Simulation summary

CuO2Ru [#166] by r²SCAN, from the Fermi surface => mean plasma frequency 2.75 eV
ZrCuSiAs [P4/nmm] by r²SCAN, from the Fermi surface => mean plasma frequency 3.34 eV
CaIr2Si2 [I4/mmm] by r²SCAN, from the Fermi surface => mean plasma frequency 4.56 eV
D023 Al3Hf [#139] by r²SCAN+rVV10, from the Fermi surface => mean plasma frequency 4.67 eV
NiP2Ta [#62] by r²SCAN, from the Fermi surface => mean plasma frequency 3.02 eV
1T-CoTe2 by r²SCAN+rVV10, from the Fermi surface => mean plasma frequency 4.62 eV
IPt2Sr2 [#194] by r²SCAN+rVV10, from the Fermi surface => mean plasma frequency 2.83 eV
BaSi6 [#63] by r²SCAN+rVV10, from the Fermi surface => mean plasma frequency 4.39 eV